Relaxed structures from a DFT study of O on N's site at the perfect basal screw dislocation in GaN (P63mc)

They can include metastable forms and reference structures, such as a clean host or a free molecule. Learned potentials proposed many of the starting structures, and made any amorphous part.

The defect in the dipole's cell (Ga288N287O, charge -1), relaxed in r2SCAN:
576
Lattice="16.6421 -15.5336 1.5917 16.5744 15.5336 -1.592 0 0 12.7345" pbc="T T T"
N 23.267 7.447 -0.7
Ga 10.369 8.075 -0.617
N 12.21 7.447 -0.468
Ga 21.431 8.096 -0.525
N 21.435 10.048 -0.499
Ga 12.216 10.665 -0.474
N 21.413 4.911 -0.429
Ga 12.219 5.496 -0.415
N 17.738 7.463 -0.412
Ga 15.897 8.093 -0.398
N 15.901 10.043 -0.396
Ga 17.739 10.684 -0.395
Ga 21.354 2.983 -0.288
N 15.903 4.867 -0.318
Ga 17.736 5.515 -0.333
N 17.736 12.634 -0.318
Ga 15.898 13.267 -0.288
N 12.203 2.262 -0.186
N 17.721 2.278 -0.15
Ga 15.887 2.917 -0.153
N 15.924 -0.318 0.131
N 21.384 -0.317 0.15
Ga 17.747 0.332 0.105
Ga 12.237 0.317 0.177
N 3.86 2.277 0.213
Ga 29.742 2.912 0.199
N 17.767 -2.901 0.324
Ga 15.926 -2.268 0.297
N 25.995 2.241 0.349
N 12.245 -2.918 0.387
Ga 21.465 -2.271 0.426
N 10.429 -0.324 0.375
Ga 10.412 -2.268 0.529
N 10.403 -5.498 0.649
Ga 7.609 2.903 0.565
N 7.612 4.854 0.619
Ga 26.046 5.486 0.618
Ga 23.312 -4.846 0.68
N 23.312 -2.866 0.689
Ga 6.701 -4.845 0.932
Ga 24.202 8.088 0.871
N 27.02 -5.508 0.956
N 6.69 -2.892 0.961
Ga 24.216 2.879 0.987
N 24.213 4.836 0.953
Ga 9.443 5.487 0.971
N 9.433 7.442 0.962
Ga 27.029 -2.277 1.093
N 20.499 7.469 1.084
Ga 13.136 8.083 1.131
N 13.142 10.031 1.122
Ga 20.506 10.683 1.11
N 28.86 -2.92 1.223
Ga 4.855 -2.268 1.175
N 9.392 2.248 1.244
N 13.147 4.858 1.2
Ga 20.497 5.525 1.178
N 14.977 7.453 1.194
Ga 18.66 8.101 1.173
N 18.664 10.049 1.187
Ga 14.979 10.675 1.199
N 27.026 -0.329 1.281
Ga 6.645 0.352 1.317
N 18.663 4.876 1.263
Ga 14.98 5.503 1.262
N 14.98 12.624 1.289
Ga 18.66 13.27 1.282
N 4.838 -0.318 1.394
Ga 28.855 0.316 1.436
N 20.473 2.283 1.355
Ga 13.132 2.911 1.396
Ga 18.643 2.927 1.42
N 32.538 -0.317 1.468
Ga 1.15 0.33 1.488
N 14.966 2.27 1.454
N 15.001 -13.262 1.731
N 18.693 -0.312 1.719
Ga 14.996 0.322 1.705
Ga 20.514 0.351 1.731
Ga 18.68 -12.61 1.757
N 13.174 -0.324 1.784
N 28.811 2.26 1.782
Ga 4.795 2.927 1.845
N 18.697 -10.66 1.916
Ga 15.013 -10.031 1.923
N 15.007 -2.909 1.904
Ga 18.691 -2.264 1.906
Ga 26.982 2.903 1.939
N 13.178 -10.675 1.986
Ga 20.534 -10.02 2.004
N 15.007 -8.08 1.994
Ga 18.693 -7.439 2.012
N 18.698 -5.487 2.001
Ga 15.007 -4.859 1.992
N 20.531 -2.899 2.015
Ga 13.168 -2.272 1.952
Ga 9.443 0.319 1.957
N 6.589 2.244 2.029
N 20.533 -8.071 2.1
Ga 13.166 -7.448 2.059
N 13.17 -5.499 2.072
Ga 20.537 -4.856 2.079
N 9.462 -8.094 2.228
N 9.463 -2.906 2.162
N 26.991 4.845 2.171
Ga 6.663 5.487 2.201
Ga 24.237 -7.453 2.314
N 24.248 -5.492 2.292
Ga 9.471 -4.855 2.253
Ga 24.283 -2.357 2.315
O 24.469 -0.447 2.335
N 7.634 -5.492 2.501
Ga 26.099 -4.885 2.544
Ga 7.64 -2.254 2.543
N 23.269 7.442 2.483
N 26.103 -2.936 2.65
N 10.388 4.85 2.602
Ga 23.276 5.489 2.556
Ga 10.369 8.072 2.572
N 23.225 2.174 2.7
N 12.211 7.446 2.716
Ga 21.434 8.096 2.659
N 21.437 10.047 2.685
Ga 12.22 10.658 2.713
N 3.922 -2.9 2.767
Ga 29.785 -2.275 2.842
N 7.687 -0.312 2.756
Ga 10.375 2.905 2.834
N 21.438 4.864 2.757
Ga 12.219 5.495 2.769
N 17.738 7.459 2.771
Ga 15.898 8.091 2.786
N 15.902 10.041 2.789
Ga 17.741 10.682 2.789
Ga 26.167 0.307 2.938
Ga 21.424 2.912 2.906
N 15.904 4.865 2.865
Ga 17.738 5.51 2.851
N 17.737 12.632 2.866
Ga 15.9 13.266 2.897
N 29.788 -0.325 3.013
Ga 3.903 0.341 3.035
N 12.203 2.261 2.997
N 17.723 2.274 3.03
Ga 15.89 2.916 3.029
N 2.078 -0.314 3.054
Ga 31.614 0.323 3.079
N 17.757 -13.257 3.327
Ga 15.926 -12.618 3.336
N 15.929 -0.318 3.312
Ga 17.755 0.329 3.283
N 21.485 -0.332 3.357
Ga 12.237 0.317 3.36
N 3.86 2.277 3.396
Ga 29.745 2.912 3.383
N 15.937 -10.668 3.501
Ga 17.773 -10.025 3.514
N 17.768 -2.903 3.505
Ga 15.928 -2.268 3.479
Ga 23.279 0.343 3.536
N 26.021 2.225 3.539
N 21.462 -10.655 3.598
Ga 12.25 -10.036 3.6
N 17.77 -8.075 3.596
Ga 15.93 -7.443 3.585
N 15.933 -5.493 3.585
Ga 17.77 -4.854 3.583
N 12.245 -2.919 3.57
Ga 21.465 -2.284 3.609
N 10.428 -0.325 3.558
N 12.238 -8.086 3.658
Ga 21.463 -7.447 3.709
N 21.467 -5.493 3.689
Ga 12.242 -4.866 3.669
Ga 10.412 -2.268 3.713
Ga 7.609 2.902 3.749
Ga 10.397 -7.451 3.805
N 10.403 -5.5 3.831
N 7.612 4.853 3.803
Ga 26.053 5.489 3.802
N 23.302 -8.09 3.884
Ga 23.307 -4.873 3.871
N 23.296 -2.916 3.865
Ga 6.701 -4.846 4.115
N 6.69 -2.892 4.145
N 24.221 4.84 4.134
N 9.432 7.437 4.148
Ga 24.203 8.087 4.054
N 27.021 -5.511 4.15
Ga 24.229 2.894 4.171
Ga 9.443 5.484 4.156
Ga 27.042 -2.292 4.293
Ga 20.503 5.509 4.35
N 20.501 7.458 4.261
Ga 13.136 8.082 4.316
N 13.143 10.03 4.31
Ga 20.506 10.682 4.294
N 28.87 -2.929 4.41
Ga 4.855 -2.268 4.359
N 9.392 2.248 4.428
N 13.146 4.858 4.384
N 18.665 4.871 4.445
Ga 14.98 5.502 4.444
N 14.977 7.452 4.377
Ga 18.663 8.096 4.355
N 18.666 10.046 4.37
Ga 14.98 10.673 4.384
N 27.085 -0.35 4.494
Ga 6.644 0.352 4.501
N 20.474 2.266 4.535
N 14.982 12.622 4.475
Ga 18.661 13.27 4.466
N 4.837 -0.318 4.578
Ga 28.884 0.315 4.638
N 14.966 2.269 4.635
Ga 13.132 2.91 4.578
Ga 18.649 2.921 4.597
N 32.54 -0.317 4.653
Ga 1.152 0.33 4.672
N 15.004 -13.263 4.914
Ga 18.68 -12.611 4.941
N 18.693 -0.318 4.896
Ga 14.996 0.321 4.885
Ga 20.517 0.332 4.902
N 13.174 -0.324 4.966
N 28.824 2.261 4.971
Ga 4.795 2.926 5.029
N 18.696 -10.66 5.1
Ga 15.014 -10.031 5.106
N 15.007 -2.91 5.086
Ga 13.168 -2.272 5.134
Ga 18.691 -2.269 5.089
Ga 9.443 0.318 5.141
Ga 26.996 2.904 5.134
N 13.179 -10.675 5.168
Ga 20.533 -10.022 5.189
N 15.008 -8.081 5.177
Ga 13.166 -7.448 5.242
Ga 18.693 -7.44 5.196
N 18.696 -5.489 5.184
Ga 15.007 -4.859 5.175
N 20.529 -2.904 5.2
N 24.314 -0.324 5.236
N 6.589 2.243 5.213
N 20.532 -8.073 5.286
N 13.171 -5.499 5.255
Ga 20.536 -4.859 5.264
N 9.463 -2.906 5.345
N 9.465 -8.093 5.412
Ga 9.472 -4.856 5.436
N 26.996 4.848 5.354
Ga 6.663 5.487 5.386
Ga 24.238 -7.458 5.501
N 24.246 -5.504 5.478
Ga 24.257 -2.267 5.46
N 7.634 -5.493 5.684
Ga 26.084 -4.87 5.728
Ga 7.64 -2.255 5.726
Ga 23.271 5.49 5.738
N 23.269 7.443 5.664
N 26.077 -2.92 5.832
N 10.387 4.849 5.787
Ga 10.367 8.077 5.754
Ga 21.432 8.093 5.838
N 7.687 -0.312 5.939
N 23.196 2.237 5.889
N 21.428 4.876 5.941
N 12.208 7.447 5.9
N 21.436 10.045 5.867
Ga 12.213 10.664 5.895
N 3.923 -2.9 5.95
Ga 29.789 -2.277 6.03
Ga 10.375 2.905 6.018
N 15.903 4.865 6.048
Ga 12.218 5.496 5.952
Ga 17.738 5.51 6.03
N 17.738 7.459 5.953
Ga 15.898 8.091 5.969
N 15.903 10.041 5.973
Ga 17.741 10.682 5.971
Ga 26.066 0.314 6.064
Ga 21.401 2.928 6.089
N 17.738 12.632 6.05
Ga 15.9 13.266 6.082
N 2.079 -0.314 6.239
N 29.803 -0.329 6.21
Ga 3.903 0.341 6.219
N 12.202 2.261 6.179
N 17.721 2.274 6.209
Ga 15.888 2.915 6.21
Ga 31.622 0.323 6.268
N 17.758 -13.258 6.511
Ga 15.928 -12.617 6.521
N 15.925 -0.319 6.493
Ga 12.236 0.316 6.542
Ga 17.751 0.328 6.458
N 21.445 -0.323 6.552
Ga 23.248 0.358 6.635
N 3.86 2.277 6.581
Ga 29.751 2.914 6.571
N 15.937 -10.668 6.685
Ga 17.773 -10.025 6.697
N 17.767 -2.904 6.688
Ga 15.927 -2.269 6.662
N 10.428 -0.325 6.74
N 26.008 2.246 6.716
N 21.462 -10.656 6.782
Ga 12.254 -10.034 6.784
N 12.24 -8.084 6.841
N 17.77 -8.075 6.781
Ga 15.93 -7.443 6.769
N 15.932 -5.493 6.769
Ga 17.77 -4.855 6.767
N 12.245 -2.919 6.753
Ga 21.463 -2.275 6.793
Ga 21.465 -7.445 6.893
N 21.469 -5.491 6.872
Ga 12.243 -4.865 6.852
Ga 10.412 -2.268 6.896
Ga 7.609 2.902 6.934
Ga 10.399 -7.449 6.988
N 10.404 -5.498 7.014
Ga 23.308 -4.855 7.045
N 23.297 -2.9 7.03
N 7.612 4.853 6.987
Ga 26.054 5.496 6.985
N 23.301 -8.092 7.07
Ga 24.203 8.09 7.236
N 27.016 -5.505 7.33
Ga 6.701 -4.846 7.298
N 6.69 -2.892 7.328
Ga 24.223 2.916 7.342
N 24.22 4.86 7.319
Ga 9.443 5.487 7.339
N 9.431 7.441 7.331
N 20.499 7.466 7.445
Ga 4.855 -2.268 7.542
Ga 27.027 -2.273 7.464
Ga 20.495 5.52 7.531
Ga 13.135 8.085 7.498
Ga 18.66 8.099 7.537
N 13.14 10.033 7.491
Ga 20.505 10.683 7.476
N 28.858 -2.922 7.592
N 27.047 -0.329 7.637
N 9.393 2.247 7.612
N 13.145 4.859 7.567
N 18.659 4.876 7.628
Ga 14.978 5.503 7.626
N 14.975 7.453 7.56
N 18.665 10.048 7.554
Ga 14.977 10.676 7.566
Ga 18.661 13.27 7.65
Ga 6.645 0.352 7.685
N 20.457 2.279 7.721
N 14.977 12.625 7.657
N 4.838 -0.318 7.762
N 32.543 -0.318 7.842
Ga 28.858 0.317 7.808
N 14.964 2.27 7.816
Ga 13.13 2.911 7.761
Ga 18.634 2.927 7.779
Ga 1.153 0.331 7.858
N 15.008 -13.262 8.1
Ga 18.68 -12.61 8.125
N 13.171 -0.324 8.148
N 18.671 -0.317 8.08
Ga 14.991 0.322 8.065
Ga 20.484 0.346 8.074
N 28.816 2.264 8.151
Ga 4.795 2.928 8.212
N 18.697 -10.66 8.284
Ga 15.016 -10.03 8.29
N 15.006 -2.91 8.269
Ga 13.168 -2.272 8.318
Ga 18.688 -2.268 8.273
Ga 9.444 0.318 8.325
Ga 26.988 2.909 8.309
N 13.181 -10.673 8.353
Ga 20.534 -10.021 8.373
N 15.008 -8.08 8.361
Ga 13.167 -7.447 8.426
Ga 18.694 -7.439 8.379
N 13.17 -5.498 8.439
N 18.696 -5.488 8.368
Ga 15.007 -4.859 8.359
Ga 20.536 -4.855 8.446
N 20.528 -2.901 8.385
N 24.314 -0.323 8.381
N 6.589 2.243 8.398
N 20.533 -8.071 8.47
N 9.463 -2.905 8.529
N 26.996 4.853 8.537
N 9.466 -8.087 8.594
Ga 9.472 -4.854 8.619
Ga 24.251 -2.263 8.632
Ga 6.663 5.49 8.569
Ga 24.236 -7.45 8.683
N 24.243 -5.493 8.659
N 23.266 7.455 8.848
N 7.634 -5.49 8.867
Ga 26.083 -4.861 8.908
Ga 7.641 -2.254 8.909
Ga 23.267 5.505 8.919
Ga 10.366 8.08 8.936
N 26.073 -2.91 9.011
N 10.387 4.85 8.97
Ga 21.43 8.101 9.021
N 3.923 -2.899 9.133
N 7.688 -0.312 9.123
N 23.184 2.27 9.054
N 21.422 4.892 9.124
Ga 12.218 5.498 9.136
N 12.208 7.449 9.083
N 17.736 7.463 9.137
N 21.435 10.051 9.051
Ga 12.212 10.667 9.077
Ga 29.781 -2.273 9.209
Ga 26.057 0.319 9.232
Ga 10.375 2.905 9.202
N 15.899 4.867 9.231
Ga 17.732 5.515 9.213
Ga 15.896 8.094 9.152
N 15.901 10.043 9.155
Ga 17.739 10.684 9.154
N 17.736 12.634 9.233
Ga 21.384 2.949 9.267
Ga 15.898 13.268 9.264
N 2.08 -0.314 9.424
N 29.787 -0.324 9.384
Ga 3.904 0.342 9.403
Ga 31.612 0.324 9.449
N 12.204 2.262 9.364
N 17.711 2.277 9.393
Ga 15.88 2.918 9.393
Ga 17.73 0.331 9.639
N 17.76 -13.257 9.696
Ga 15.929 -12.616 9.707
N 15.912 -0.32 9.676
N 21.422 -0.312 9.727
Ga 12.238 0.317 9.727
Ga 23.202 0.399 9.695
Ga 15.924 -2.269 9.846
N 3.86 2.277 9.764
Ga 29.744 2.913 9.753
N 15.938 -10.667 9.87
Ga 17.774 -10.024 9.882
Ga 17.77 -4.855 9.95
N 12.246 -2.917 9.937
N 17.765 -2.905 9.872
N 10.429 -0.324 9.925
N 25.999 2.251 9.894
N 21.463 -10.654 9.966
Ga 12.253 -10.032 9.968
N 12.24 -8.082 10.025
N 17.771 -8.074 9.965
Ga 15.93 -7.442 9.953
N 15.932 -5.492 9.953
Ga 12.243 -4.864 10.036
Ga 21.462 -2.27 9.975
Ga 21.466 -7.441 10.076
N 21.47 -5.486 10.055
Ga 10.412 -2.268 10.08
Ga 7.609 2.903 10.117
Ga 10.4 -7.446 10.172
N 10.404 -5.495 10.198
Ga 23.309 -4.844 10.227
N 23.299 -2.883 10.22
N 7.612 4.854 10.17
Ga 26.055 5.501 10.167
N 23.302 -8.088 10.253
Ga 24.201 8.09 10.422
N 27.014 -5.502 10.511
Ga 6.701 -4.845 10.482
N 6.691 -2.891 10.512
Ga 24.224 2.938 10.503
N 24.219 4.875 10.496
Ga 9.442 5.488 10.521
N 9.43 7.442 10.512
Ga 27.023 -2.268 10.644
N 20.497 7.476 10.628
Ga 4.856 -2.268 10.726
Ga 20.488 5.534 10.713
N 14.976 7.454 10.744
Ga 13.135 8.085 10.681
Ga 18.657 8.104 10.722
N 13.141 10.034 10.673
N 18.663 10.051 10.737
Ga 14.977 10.676 10.749
Ga 20.505 10.683 10.661
N 28.855 -2.919 10.774
N 27.035 -0.323 10.819
N 9.393 2.248 10.796
N 13.146 4.859 10.75
N 18.655 4.882 10.81
Ga 14.979 5.504 10.812
N 14.976 12.626 10.84
Ga 18.66 13.27 10.832
N 4.838 -0.318 10.945
Ga 6.645 0.352 10.868
N 20.445 2.29 10.901
Ga 13.132 2.911 10.947
N 32.537 -0.317 11.022
Ga 1.15 0.331 11.04
Ga 28.848 0.318 10.987
N 14.966 2.271 11.004
Ga 18.62 2.935 10.961
Ga 20.436 0.357 11.236
N 15.003 -13.262 11.283
Ga 18.681 -12.61 11.309
N 13.173 -0.323 11.335
N 18.646 -0.32 11.257
Ga 14.994 0.322 11.255
N 28.809 2.264 11.334
Ga 4.795 2.928 11.396
N 13.179 -10.673 11.538
N 18.697 -10.659 11.468
Ga 15.014 -10.03 11.475
N 15.008 -8.08 11.545
Ga 15.007 -4.859 11.543
N 15.007 -2.909 11.455
Ga 13.168 -2.272 11.503
Ga 18.685 -2.271 11.456
Ga 9.444 0.319 11.508
Ga 26.979 2.905 11.489
Ga 20.535 -10.019 11.556
Ga 13.167 -7.447 11.61
Ga 18.694 -7.438 11.563
N 13.17 -5.498 11.623
N 18.697 -5.486 11.552
Ga 20.537 -4.854 11.628
N 20.53 -2.898 11.569
N 24.334 -0.319 11.625
N 6.589 2.244 11.581
N 20.534 -8.068 11.654
N 9.463 -2.906 11.713
N 26.99 4.849 11.721
N 9.466 -8.083 11.777
N 24.243 -5.486 11.843
Ga 9.472 -4.855 11.804
Ga 24.257 -2.254 11.83
Ga 6.663 5.49 11.751
Ga 24.236 -7.446 11.865
N 7.633 -5.49 12.052
Ga 26.085 -4.861 12.091
Ga 7.641 -2.254 12.093
Ga 23.27 5.493 12.109
N 26.076 -2.91 12.197
N 23.168 2.342 12.202
N 10.388 4.851 12.153
N 3.922 -2.899 12.317
N 7.688 -0.312 12.307
Ga 29.781 -2.273 12.39
Ga 26.053 0.323 12.428
Ga 10.375 2.906 12.385
N 2.078 -0.314 12.605
N 29.781 -0.324 12.564
Ga 3.903 0.341 12.586
Ga 31.609 0.323 12.631
Ga 23.053 0.495 12.654
N 17.757 -13.257 12.879
Ga 15.926 -12.617 12.889
N 15.937 -10.668 13.053
N 21.463 -10.654 13.149
Ga 17.773 -10.024 13.065
N 17.77 -8.074 13.148
Ga 15.93 -7.442 13.136
N 15.933 -5.492 13.137
Ga 17.77 -4.853 13.135
Ga 12.25 -10.035 13.152
N 12.239 -8.084 13.209
N 21.474 -5.482 13.239
Ga 12.243 -4.865 13.22
Ga 21.466 -7.44 13.26
N 23.302 -8.087 13.435
Ga 10.398 -7.449 13.358
